Simulation summary

formula, symmetry, system, theory, onsite force constant Φii of the zinc atom along any direction [eV/Å²]
zinc-blende GaSb, F-43m, "interstitial Zn, neutral", r²SCAN, 3.1